First-principles data

DFT-LDA gives neutral As_P (site 3 of 3) in Al1 As4 Ga6 P3 (Imm2, no. 44) (28-atom simulation cell, with respect to the elemental phases) (remark: doubtful: it includes the strain energy of another functional's geometry) a defect formation energy of 0.13 eV.
r2SCAN meta-GGA gives neutral V_Co in Co1 Ni2 Sb1 (P4/mmm, no. 123) (32-atom simulation cell, with respect to the elemental phases) a defect formation energy of 0.05 eV.
rMS-RPBEl predicts that neutral V_Se (site 7 of 8) in Mo1 Nb2 Se8 W1 (P3m1, no. 156) (36-atom simulation cell, with respect to the elemental phases) (remark: doubtful: it includes the strain energy of another functional's geometry) has a defect formation energy of 1.98 eV.
r2SCAN meta-GGA predicts that neutral V_La (next to 1 Ag and 1 O) in Ag2 La4 O1 (I4/mmm, no. 139) (35-atom simulation cell, with respect to the elemental phases) has a defect formation energy of 1.86 eV.
r2SCAN meta-GGA predicts that a neutral Zn vacancy (next to 4 Se) in CdZn3Se2Te2 (Pmm2) (32-atom cell, from the pure elements) has a defect formation energy of 3.16 eV.
DFT-LDA gives a neutral Ge-on-Rh antisite in BaCaRh2Ge2 (P4mm) (24-atom cell, from the pure elements) (remark: doubtful: it includes the strain energy of another functional's geometry) a defect formation energy of 1.76 eV.
DFT (PBEsol) predicts that neutral As_In (site 3 of 3) in As1 In6 N5 (P31m, no. 157) (36-atom simulation cell, with respect to the elemental phases) has a defect formation energy of 1.67 eV.
r2SCAN meta-GGA gives neutral V_Se (site 2 of 5) in Cd3 S1 Se5 Zn3 (P3m1, no. 156) (36-atom simulation cell, with respect to the elemental phases) a defect formation energy of 3.34 eV.
r2SCAN meta-GGA predicts that a neutral Fe interstitial in RbFeS2O8 (P-3) (36-atom cell, from the pure elements) (remark: not the ground state; doubtful: the run may have ended in a false, metastable or unconverged electronic or spin state) has a defect formation energy of 1.22 eV.
DFT-LDA gives neutral V_Si (5-fold site) in Ba2 Ga4 Si3 Zn1 (P4̄m2, no. 115) (30-atom simulation cell, with respect to the elemental phases) (remark: doubtful: it includes the strain energy of another functional's geometry) a defect formation energy of 1.36 eV.
PET-MAD-S 1.6 (machine-learned potential) predicts that neutral Sn_Au in Au1 Sb1 Sn1 (F4̄3m, no. 216) (24-atom simulation cell, with respect to the elemental phases) has a defect formation energy of 1.11 eV.
r2SCAN+SOC predicts that neutral V_B in B1 Te1 Zr2 (P6₃/mmc, no. 194) (32-atom simulation cell, with respect to the elemental phases) has a defect formation energy of 2.02 eV.
revTPSS gives a neutral P interstitial in InGa5Al2P8 (Pm) (32-atom cell, from the pure elements) (remark: doubtful: it includes the strain energy of another functional's geometry) a defect formation energy of 3.25 eV.
HSE06 hybrid DFT predicts that neutral Ni_Al (4-fold site) in Al6 Ni1 Zn2 (P31m, no. 157) (27-atom simulation cell, with respect to the elemental phases) (remark: doubtful: it includes the strain energy of another functional's geometry) has a defect formation energy of -0.27 eV.
DFT (PBEsol) predicts that neutral Ga_Al in Al2 Ga1 In1 N4 (I4̄2m, no. 121) (32-atom simulation cell, with respect to the elemental phases) has a defect formation energy of 1.74 eV.
DFT (PBEsol) predicts that neutral V_Al in Al2 Fe5 (R3̄m, no. 166) (28-atom cell, Fe-rich growth conditions) has a defect formation energy of 1.91 eV.
r2SCAN+SOC gives neutral V_In (2-fold site) in In5 Rh2 Zn1 (P4₂/m, no. 84) (32-atom simulation cell, with respect to the elemental phases) (remark: doubtful: it includes the strain energy of another functional's geometry) a defect formation energy of 1.35 eV.
SevenNet-0 (machine-learned potential) predicts that neutral Biᵢ in Ba1 Bi1 O6 Os1 (P312, no. 149) (27-atom simulation cell, with respect to the elemental phases) has a defect formation energy of 0.33 eV.
MACE-MPA-0 (machine-learned potential) predicts that neutral Sc_Ni (4-fold site) in Ni6 P4 Sc1 (P6̄m2, no. 187) (33-atom simulation cell, with respect to the elemental phases) has a defect formation energy of 0.85 eV.
r2SCAN meta-GGA gives neutral Ca_Pd (site 2 of 2) in Ca5 Ge1 Pd2 (Fmmm, no. 69) (32-atom simulation cell, with respect to the elemental phases) (remark: doubtful: a label or description may not fit the structure that was computed) a defect formation energy of 3.59 eV.
PET-MAD-S 1.6 (machine-learned potential) gives neutral Cᵢ in Mo1 Ta7 (P1̄, no. 2) (32-atom cell, Ta-rich growth conditions) a defect formation energy of -1.44 eV.
DFT (PBEsol) predicts that neutral Ta_Nb (site 3 of 3) in Nb5 Ta8 (P1̄, no. 2) (26-atom cell, Ta-rich growth conditions) has a defect formation energy of 0.02 eV.
r2SCAN meta-GGA gives neutral V_Ir in Ir2 Nb1 Ru1 (P4/mmm, no. 123) (32-atom simulation cell, with respect to the elemental phases) a defect formation energy of 3.48 eV.
r2SCAN+D3(BJ)-ATM predicts that neutral Gaᵢ in C1 Ga1 Ti3 (Cmmm, no. 65) (30-atom simulation cell, with respect to the elemental phases) has a defect formation energy of 1.28 eV.